First-principles data

According to DFT-HSE06, wurtzite AlN doped with 33.3% Er on the cation sites (zero stress, one Al32Er16N48 special quasirandom structure (SQS), single-domain) (remark: the same calculation in r2SCAN+rVV10 missed its lab check) has a piezoelectric coefficient d33 of 16.7 pm/V, a piezoelectric coefficient d31 of -7.1 pm/V, a piezoelectric coefficient d15 of -4.4 pm/V and a d33,f with in-plane substrate clamping, along c of 9.11 pm/V. At the r²SCAN+rVV10 level, wurtzite AlN doped with 4.17% Y on the cation sites (zero stress, one Al46Y2N48 special quasirandom structure (SQS), single-domain) (remark: this method missed its lab check) shows a piezoelectric coefficient d33 of 6.1 pm/V, a piezoelectric coefficient d31 of -2.5 pm/V, a piezoelectric coefficient d15 of -3.1 pm/V and a d33,f with in-plane substrate clamping, along c of 4.47 pm/V. At the r²SCAN+rVV10 level, wurtzite GaN with Er on 16.7% of the cation sites (stress-free, one quasi-random Ga40Er8N48 cell, single domain) (remark: this method missed its lab check) shows a piezoelectric coefficient d33 of 7.0 pm/V, a piezoelectric coefficient d31 of -3.2 pm/V, a piezoelectric coefficient d15 of -4.2 pm/V and a d33,f with in-plane substrate clamping, along c of 4.49 pm/V. At the DFT-PBEsol level, polar orthorhombic (Pca21) HfO2 with N on 3.12% of the anion sites and compensating vacancies on 1.56% of the O sites (stress-free, Hf32O61N2 cell, single domain, axis 1 the long one and 3 along the polarization as counted from fluorite) (remark: not checked against measurements) shows a piezoelectric coefficient d33 of -1.3 pm/V, a piezoelectric coefficient d31 of -2.2 pm/V, a piezoelectric coefficient d32 of -1.8 pm/V, a piezoelectric coefficient d15 of -1.9 pm/V, a piezoelectric coefficient d24 of 7.6 pm/V and a d33,f with in-plane substrate clamping, along c of -2.63 pm/V. According to DFT-PBEsol, Zn and Hf co-doped wurtzite AlN (8.33% and 8.33% of cation sites, respectively) (zero stress, one Al40Zn4Hf4N48 special quasirandom structure (SQS), single-domain) (remark: the same calculation in r2SCAN+rVV10 missed its lab check) has a piezoelectric coefficient d33 of 9.1 pm/V, a piezoelectric coefficient d31 of -3.7 pm/V, a piezoelectric coefficient d15 of -3.4 pm/V and a d33,f with in-plane substrate clamping, along c of 6.24 pm/V. According to DFT-r2SCAN, Ca and Hf co-doped wurtzite Al0.67Sc0.33N (2.08% and 2.08% of cation sites, respectively) (zero stress, one Al30Sc16HfCaN48 special quasirandom structure (SQS), single-domain) (remark: the same calculation in r2SCAN+rVV10 missed its lab check) has a piezoelectric coefficient d33 of 22.8 pm/V, a piezoelectric coefficient d31 of -8.2 pm/V, a piezoelectric coefficient d15 of -2.3 pm/V and a d33,f with in-plane substrate clamping, along c of 12.22 pm/V. According to r²SCAN+rVV10, Zr-doped wurtzite AlN with Zr on 6.25% of cation sites and charge-compensating vacancies on 2.08% of cation sites (zero stress, one Al44Zr3N48 special quasirandom structure (SQS), single-domain) (remark: this method missed its lab check) has a piezoelectric coefficient d33 of 8.7 pm/V, a piezoelectric coefficient d31 of -3.1 pm/V, a piezoelectric coefficient d15 of -2.5 pm/V and a d33,f with in-plane substrate clamping, along c of 6.53 pm/V. At the DFT (LDA) level, Li and Hf co-doped wurtzite GaN (2.08% and 4.17% of cation sites, respectively) (zero stress, one Ga45Hf2LiN48 special quasirandom structure (SQS), single-domain) (remark: the same calculation in r2SCAN+rVV10 missed its lab check) shows a piezoelectric coefficient d33 of 3.6 pm/V, a piezoelectric coefficient d31 of -1.8 pm/V, a piezoelectric coefficient d15 of -3.5 pm/V and a d33,f with in-plane substrate clamping, along c of 2.59 pm/V.